Calculated properties

bare Cu(111), reaction HfCp(NMe2)3 → C11H22HfN3* + H* (by C-H scission; HfCp(NMe2)3 = (cyclopentadienyl)tris(dimethylamido)hafnium), 0.88 nm² cell; RPBE//r2SCAN+rVV10 (remark: not checked against measurements); reaction energy to the adsorbed products, relative to the separated reactants 1.41 eV
dissociation of adsorbed BHOH into adsorbed BOH and H on Mo(321); RPBE//rev-vdW-DF2 (remark: not checked against measurements); reaction energy at infinite separation of the adsorbed species -0.36 eV